DFT results

According to PBEsol, CdCl6Cs2Pb (P4/mmm) has a formation energy of -1.52 eV/atom.
According to PBE+D3(BJ), SSe7SnZr3 (P3m1) has a formation energy of -1.14 eV/atom.
According to LDA, As4Fe3Ni (Pm) has a formation energy of -0.29 eV/atom.
According to r2SCAN, Zn3S2Se (P3m1) (P3m1 order with 17% unlike pairs) has a formation energy of -0.92 eV/atom.
At the SevenNet-0 (machine-learned potential) level, LiRuSc2 (Fm-3m) shows a formation energy of -0.39 eV/atom.
According to PBE, CoPtTi2Zr2 (C2/m) (remark: doubtful: it includes the strain energy of another functional's geometry) has a formation energy of -0.54 eV/atom.
At the PBE level, As3Cr2Ni6 (Pmmn) shows a formation energy of -0.15 eV/atom.
At the PBEsol level, stannite-type Cu2MnS4Sn shows a formation energy of -0.41 eV/atom.
According to MACE-MPA-0 (machine-learned potential), TaMoN2 (P-3m1) has a formation energy of -0.66 eV/atom.
At the SevenNet-l3i5 (machine-learned potential) level, Al3As2O12P (C2) shows a formation energy of -2.20 eV/atom.
According to PBE+D3(BJ), NbS2Se2Sn (P3m1) has a formation energy of -0.57 eV/atom.
At the SevenNet-l3i5 (machine-learned potential) level, ClIn2PPd3 (R3m) shows a formation energy of -0.49 eV/atom.
According to PBE+U, Ca2F18Mn7 (P-1) has a formation energy of -3.19 eV/atom.
According to PET-OMat-S (machine-learned potential), GeNiPtSi (Pm) has a formation energy of -0.46 eV/atom.
At the PET-OMat-S (machine-learned potential) level, As2Ga2InP (P3m1) shows a formation energy of -0.30 eV/atom.
According to PBEsol, C2Hf3 (P63/mmc) has a formation energy of -0.77 eV/atom.
According to PET-OMat-S (machine-learned potential), HfNbSTe3 (P3m1) (remark: doubtful: it includes the strain energy of another functional's geometry) has a formation energy of -0.73 eV/atom.
According to PBEsol, Fe3S4 (F-43m) has a formation energy of -0.52 eV/atom.
At the r2SCAN level, WNbSi2 (Immm) shows a formation energy of -0.03 eV/atom.
At the rVV10 level, S4SbTa (P-6m2) shows a formation energy of -0.52 eV/atom.
According to PBEsol+D3(BJ), Li3SbS4 (P-43m) has a formation energy of -0.80 eV/atom.
According to r2SCAN, TiRh3 (Pm-3m) (remark: doubtful: it includes the strain energy of another functional's geometry) has a formation energy of -0.66 eV/atom.
According to TPSS, GeO4Zr (P-4m2) has a formation energy of -2.35 eV/atom.
According to PBEsol, SnCSi2O8 (P3) (remark: doubtful: it includes the strain energy of another functional's geometry) has a formation energy of -1.96 eV/atom.
At the r2SCAN+rVV10 level, ordered Si1.5Ge0.5C (Imm2) (remark: doubtful: it includes the strain energy of another functional's geometry) shows a formation energy of 0.09 eV/atom.
According to PBE, Co3Mo3Ta2 (Amm2) has a formation energy of 0.17 eV/atom.
According to PBE, MoN2Ti3 (Imm2) has a formation energy of -1.11 eV/atom.
According to PBE+U, TaVO5 (Pnma) has a formation energy of -2.90 eV/atom.
According to PBE, InGaNAs (R3m) has a formation energy of -0.07 eV/atom.
According to SevenNet-l3i5 (machine-learned potential), Mn2SbAs (P-6m2) has a formation energy of -0.14 eV/atom.
At the PBEsol level, AlN3Sc2 (C2/m) shows a formation energy of -1.77 eV/atom.
According to BLYP, AlAuSeTe (R3m) has a formation energy of -0.41 eV/atom.